tetragonal TlSbO₂ (I4̄); r²SCAN with the gap of HSE06, with independent particles; extinction coefficient κ of the film at a wavelength of 248 nm 1.42; n_film(248 nm) 2.67
CuCoO2 (P42/mmc); r²SCAN+U with the gap of HSE06, with independent particles; extinction coefficient κ of the film at a wavelength of 248 nm 0.84; n_film(248 nm) 2.27